{"compound": "ordered Cd₀.₅Zn₀.₅S", "space_group": "R3m, No. 160", "system": "(112̄0) surface, 8.0 Å thick layer", "method": "HSE06@PBE", "ionization potential [eV]": 6.79}
{"compound": "ZrSSe", "system": "sheet", "method": "DFT (PBE)", "ionization potential [eV]": 5.82}
{"compound": "MgS", "space_group": "P6₃mc, No. 186", "system": "(101̄0) surface, 7.0 Å thick layer", "method": "DFT (PBE)", "ionization potential [eV]": 6.63}
{"compound": "4H-SiC", "system": "(101̄0) surface, 5.3 Å film with H-terminated surfaces", "method": "HSE06@PBE", "ionization potential [eV]": 5.74}
{"compound": "β-Si3N4", "space_group": "P63/m", "system": "(0001) surface, 7.3 Å film", "method": "r²SCAN+rVV10", "ionization potential [eV]": 6.02}
{"compound": "SOD-MgO", "system": "(001) surface, 9.4 Å thick layer", "method": "HSE06@PBE", "ionization potential [eV]": 5.58, "lab value": "MgO (Fm-3m): ionisation energy = 9.1 eV (UPS)"}
{"compound": "gamma-GaSe", "space_group": "R3m", "system": "sheet, 1 layer", "method": "PBEsol+D3(BJ)", "ionization potential [eV]": 5.91, "lab value": "GaSe (phase not stated): ionisation energy = 5.4 eV"}
{"compound": "Si₂CGe", "space_group": "Cm, No. 8", "system": "(010) surface, 6.9 Å thick layer", "method": "DFT (PBEsol)", "ionization potential [eV]": 4.46}